Computed values

1. MoTe2 (molybdenum ditelluride), two-dimensional crystal, +3.6% equibiaxial in-plane strain: PET-OMat-S (machine-learned potential) energy relative to the unstrained structure 28.59 meV atom⁻¹, average in-plane stress (tensile positive) 3.233 N/m
2. CaAgNiF6 (P-31c): PBE+U net magnetic moment μ 0.11 μ_B/atom
3. ordered GaTe0.5S0.5 (Ima2, #46), +1.5% isotropic strain within the (001) plane: DFT-PBE (remark: doubtful) shortest bond length from S to its first coordination sphere 2.341 Å, distance from sulfur to the furthest atom in its first coordination sphere 2.341 Å
4. PbGeCSe (R3m, #160), at the lattice parameters of PbSnCSe: DFT (LDA) (remark: doubtful: the gap is so narrow that the bands may be crossed or inverted) calculated lowest direct bandgap 0.037 eV